{"compound": "protonolysis reaction GaHF2(g) + H2(g) → GaH2F(g) + HF(g)", "method": "ωB97X-D3(BJ)", "distance between the Ga and F atoms of the reacting bond in the first reactant [Å]": 1.74, "Mayer bond order of the first reactant's reacting gallium–fluorine bond": 1.01, "Hirshfeld partial charge on the Ga atom of the first reactant [e]": 0.68, "length of the H-H bond of the second reactant that undergoes reaction [Å]": 0.76, "H-H Mayer bond order (reacting bond, second reactant)": 1.00}